1. BaTaO3 (space group Pm-3m): OFR2 calculated E_gap 0.00 eV
2. AuGe4 (space group Ccce), +2.4% biaxial strain in the (010) plane, other dimensions held: r2SCAN meta-GGA calculated E_gap 0.00 eV
3. monoclinic RuO₂ (space group C2/m, no. 12), -0.5% (001) biaxial strain: GGA-PBEsol calculated E_gap 0.00 eV; vs observed: unstrained RuO2 (phase not stated): band gap 0 eV (metallic, no gap)
4. tetragonal GeSc₂Te₄ (space group I4̄, no. 82), lattice fixed to that of GeIn₂Te₄: HSE06 hybrid DFT calculated E_gap 0.94 eV
5. CdTe2O5 (space group C2/c): r2SCANh calculated E_gap 3.27 eV
6. monoclinic MgV₂O₂F₈ (space group C2/m, no. 12), biaxially strained by +2% in the (001) plane, cell otherwise fixed: CAM-B3LYP calculated E_gap 8.85 eV
7. Ta2WFe (space group P4/mmm), spins alternating (001) planes: GGA-PBEsol calculated E_gap 0.00 eV
8. trigonal NbSn₂S₂Se₄ (space group P3m1, no. 156), +2.4% (0001) biaxial strain: WC calculated E_gap 0.00 eV
9. trigonal Eu₂MnH₆ (space group P3̄m1, no. 164): TM calculated E_gap 0.00 eV
10. orthorhombic Ta₂MoO₈ (space group Cmm2, no. 35), +1.6% (100) biaxial strain: PBE0@PBE calculated E_gap 3.59 eV
11. monoclinic HgBi₂O₄ (space group C2/m, no. 12): HSE06 hybrid DFT calculated E_gap 3.20 eV
12. monoclinic C₈H₂₀AsLiO₄ (space group C2/c, no. 15), P = 3 GPa: LC-ωPBE calculated E_gap 6.50 eV